First-principles data

Within DD-RSH-CAM, Ir on Ge's site in Ge4Se3S (space group P-1) (an ordered alloy, on the 2i site with 1 S + 2 Se neighbours at a mean 2.53 Å) is found to have a dNN(Ir–S) at q = +1 of 2.40 Å, an off-center displacement of Ir (charge state +1) of 0.95 Å, a dNN(Ir–S) at q = 0 of 2.41 Å, an off-center displacement of Ir (charge state 0) of 0.94 Å, a dNN(Ir–S) at q = -1 of 2.42 Å and an off-center displacement of Ir (charge state -1) of 0.92 Å. Ir substituting for Cd (Ir_Cd) in zincblende CdS (space group F-43m) was studied in DFT-HSE06, where its dNN(Ir–S) at q = +3 equals 2.20 Å, its off-center displacement of Ir (charge state +3) equals 0.03 Å, its dNN(Ir–S) at q = +2 equals 2.26 Å, its off-center displacement of Ir (charge state +2) equals 0.08 Å, its dNN(Ir–S) at q = +1 equals 2.29 Å and its off-center displacement of Ir (charge state +1) equals 0.01 Å.